Computed values

Within DFT-LDA, Mg6SeTe5 in Cmmm is found to have a cell volume per atom of 25 A^3/atom.